DFT results

When the reaction Si3H8(g) → Si2H5* + SiH3* (dissociative adsorption; the two halves go to facing atoms of two dimer rows) at whichever two nearby dimer atoms give the lowest path (bare Si and bare Si) on unpassivated, adsorbate-free Si(001) surface, 2×1 (periodic surface cell, 2.36 nm²) is calculated with transition-state theory on HSE06-D3(BJ)//r2SCAN+rVV10 (remark: r2SCAN+rVV10 missed its lab check on barriers; a lower path may exist; a state with two lone dangling bonds may have a lower, spin-polarized form; its electronic state is in doubt), the log10 of the rate constant of crossing the barrier in s⁻¹ (from the adsorbed state, 800 °C) is 7.0 and the log10 of the rate constant of crossing the barrier in s⁻¹ (from the adsorbed state, 1000 °C) is 8.0.

We ran DFT (PBEsol) on La/Al co-doped SrTiO3 perovskite (1 La replacing Sr and 1 Al replacing Ti per 4 f.u.) (most stable arrangement found, (001)-oriented film, -2% in-plane biaxial strain, P2 symmetry, pseudocubic a ≤ b, monodomain, clamped-cell response at 0 K) (remark: the same calculation in r2SCAN+rVV10 missed its lab check; for one orientation of the dopants; omits the quantum motion that keeps real SrTiO3 non-polar) and found that its mean static permittivity is 84.9, its static permittivity normal to the film is 92.8, its static permittivity along a is 60.9, its static permittivity along b is 101 and its static permittivity along c is 92.8.

We ran ωB97M(2) with measured sublimation enthalpies and rev-vdW-DF2's formation energy of the solid on the reaction 8 Al(CH3CH(CH2)CH3)3(g) + Ta(CH3)3Cl2(g) → Al3Ta(s) + 3 Al(CH3CH(CH2)CH3)2(CH3)(g) + 2 Al(CH3CH(CH2)CH3)2Cl(g) + 14 CH3C(CH2)CH3(g) + 7 H2(g) (remark: the same calculation in ωB97M-V missed its lab check) and found that its reaction enthalpy at 298 K is 6.88 eV.

When oxygen trapped by the aluminum vacancy in Ru2Al3 in No. 139 (the lowest of the inequivalent Al sites, O next to 4 Al and 1 Ru, one Ru atom moved from its own site to a site of Al) is calculated with r2SCAN meta-GGA (remark: rough, from a coarse k-mesh), the relaxation volume is 1.2 Å³.

We ran ωB97M-V with measured sublimation enthalpies on the decomposition of W(CO)6(g) into W(s) and 6 CO(g) (remark: this method missed its lab check) and found that its reaction enthalpy at 298 K is 2.24 eV.

We ran r2SCAN+rVV10 on Fe_i (intralayer) in free-standing monolayer 1T-SnS2 (remark: the same atoms are lower as another defect; such values missed their lab check) and found that its transition level above valence band (+1/0) is 1.29 eV, its transition level below conduction band (+1/0) is 0.66 eV and its transition level relative to the vacuum level (+1/0) is -5.82 eV.

We ran ωB97M-V/SMD//B3LYP-D4 with 12 explicit outer waters on Ru(H2PO4)(H2O)5⁺ (aq) (octahedral, singlet, ligand bound by 1 phosphoryl O, protonated at phosphoryl O ×2; ligand, in any protonation state: phosphate) and found that its total intrinsic atomic orbital charge on the outer waters is 0.28 e.

When an O atom (bonded to 2 Ga and 1 Zn; 2.63 Å from the defect) at interstitial H (charge -1; as H on metal; nearest metals Zn at 1.6 Å, Zn at 1.7 Å, Zn at 3.0 Å, Ga at 3.1 Å and Zn at 3.2 Å) in amorphous-phase InGaZnO4 is calculated with r2SCAN meta-GGA (remark: not checked against measurements; a learned potential made the glass; usually not the lowest form at this charge; without the cell's charged background, about 0.2 eV higher per unit of positive charge; with the core hole its sign may differ), the initial-state O 1s binding-energy shift (relative to its element's mean in the defect-free film) is 0.20 eV and the initial-state O 1s binding-energy shift (relative to the same atom without the defect) is -0.01 eV.

When a Zn atom (bonded to 3 O and 1 H; to 4 O without the defect; 1.84 Å from the defect) at an O vacancy holding two H (charge 0; as two H on metals; the missing O was bonded to 1 Ga and 3 Zn; nearest metals Ga at 1.9 Å, Zn at 2.0 Å, Zn at 2.0 Å, Zn at 2.3 Å and Ga at 3.4 Å) in In-Ga-Zn oxide (amorphous, 1:3:6 metal atomic ratio) is calculated with LAK on r2SCAN geometries (remark: such values missed their lab check; a learned potential made the glass; the sign means little, as η is near 1), the quadrupole coupling C_Q of ⁶⁷Zn is -24.1 MHz.

When oxygen-site fluorine (F_O) in rutile GeO2 (lowest-energy structure taken separately for each charge) is calculated with DD-r2SCAN (remark: not checked against measurements), the lowest principal value of the elastic dipole (positive if it expands the crystal) (charge +1, Fermi level at the valence band top) is -4.5 eV, the middle principal value of the elastic dipole (positive if it expands the crystal) (charge +1, Fermi level at the valence band top) is 3.1 eV and the highest principal value of the elastic dipole (positive if it expands the crystal) (charge +1, Fermi level at the valence band top) is 9.7 eV.

When W on Al's site in α-Al2O3 in R-3c (in its lowest form at each charge) is calculated with DD-r2SCAN (remark: the supercell may bias an open shell's anisotropy; not checked against measurements), the slope of the formation energy with tensile biaxial strain in the (001) plane (charge +2, Fermi level at the valence band top) is -76 meV/%, the slope of the formation energy with tensile strain under uniaxial stress along [100] (charge +2, Fermi level at the valence band top, minimum over orientations) is -47 meV/% and the slope of the formation energy with tensile strain under uniaxial stress along [100] (charge +2, Fermi level at the valence band top, maximum over orientations) is 0 meV/%.

When V3GeN in No. 63 (structure optimized with r2SCAN, axes chosen so that b > c > a) is calculated with DFT (PBEsol) (remark: a lower, magnetic state may exist), the ballistic conductance per area (across the (111) plane) is 0.662 ×10¹⁵ S/m².

When an N atom (in BCl2H5HfN3; bonded to 2 H, B and Hf) of the adsorbed product of the step Hf-N-H* + BCl3 → Hf-N-BCl2* + HCl (earlier: HfCl4 binds at N-H and loses Cl as HCl, then NH3 replaces the grafted group's Cl with NH2, releasing HCl (three times)) on (0001) face of beta-Si3N4 bearing 6.0 NH2 and 6.0 NH species per square nanometre (adsorbed at an areal density of 0.67/nm²) is calculated with r2SCAN ΔSCF on r2SCAN+rVV10 geometries (remark: not checked against measurements; the product may have lower forms), the core-level N 1s binding-energy shift (relative to N bonded to 3 H in gaseous NH3) is -3.06 eV, the initial-state part of the N 1s shift (relative to N bonded to 3 H in gaseous NH3) is -0.71 eV and the final-state (screening) part of the N 1s shift (relative to N bonded to 3 H in gaseous NH3) is -2.35 eV.

When an SnS-type monolayer of SnS (uniform polarization reversal at fixed lattice, s is the path length over all atoms) is calculated with r2SCAN+rVV10 (remark: not checked against measurements), the polar displacement of the metals along the armchair axis at s = 0.14 Å is 0.35 Å, the polar displacement of the metals along the armchair axis at s = 0.3 Å is 0.23 Å, the polar displacement of the metals along the armchair axis at s = 0.46 Å is 0.12 Å, the polar displacement of the metals along the armchair axis at s = 0.59 Å is 0.05 Å and the polar displacement of the metals along the armchair axis at s = 0.75 Å is 0.00 Å.

When gaseous InH3(SMe2) (name: (dimethyl sulfide)trihydridoindium) is calculated with ωB97M-V without VV10//ωB97X-D3(BJ) (remark: not checked against measurements), the mean static electronic polarizability is 13.6 Å³.

When the gas-phase ion-pair formation e⁻ + Ga(iPr) → Ga⁺ + iPr⁻ + e⁻ is calculated with ωB97M-V//ωB97X-D3(BJ) (remark: not checked against measurements), the thermochemical threshold energy at 0 K is 8.41 eV.